Formula	Space group	Method	Result
SrRh3As2	C2/m, No. 12	r2SCAN	average volume per atom 17.5 A^3/atom
HfZrB3	Cmcm	r2SCAN	real relative permittivity (n² − k²) at 633 nm 5.8; optical dielectric constant (imaginary part, 633 nm) 18
CaCuSi2	P21/m, No. 11	r2SCAN	intensity reflection coefficient at 450 nm 48 %; intensity reflection coefficient at 550 nm 46 %; intensity reflection coefficient at 633 nm 45 %; intensity reflection coefficient at 650 nm 45 %
Rb3KRh2O6	C2/m	r2SCAN	effective mass of holes at 4° to the a-axis 25 m₀
Rb4U5O16Cl2	P21/c	r²SCAN shifted to the HSE06 gap + spin-orbit coupling	direct-transition absorption onset at α = 1 × 10⁴ cm⁻¹ 3.63 eV; calculated onset–gap separation (E_onset − E_gap) 0.50 eV; direct-transition absorption onset at α = 10 × 10⁴ cm⁻¹ 4.05 eV; 589 nm absorption coefficient due to k-conserving transitions 0.00 per μm; maximum theoretical PV efficiency for a 0.5-micrometer-thick absorber (direct absorption only) 1.2 %
BaCaSc2F10	I4/mmm, No. 139	r2SCAN	bulk/shear modulus ratio 2.49; speed of sound (longitudinal) 6.12 km/s; v_t 3.13 km/s; v_m 3.51 km/s; Debye temperature T_D 452 K; κ_ph,min 1.3 W/mK
C12H14FeN2O2S2	P-1, No. 2	r²SCAN+rVV10	mean Bader atomic volume of nitrogen 9.6 Å3; mean Bader atomic volume of hydrogen 6.3 Å3; mean Bader atomic volume of iron 8.2 Å3; mean Bader atomic volume of carbon 9.0 Å3; mean Bader atomic volume of oxygen 20.2 Å3; mean Bader atomic volume of sulfur 27.9 Å3
Y2AgSe	R-3m, No. 166	r²SCAN+rVV10	mean imaginary dielectric constant ε₂ due to interband transitions at wavelengths of 800 to 2500 nm 28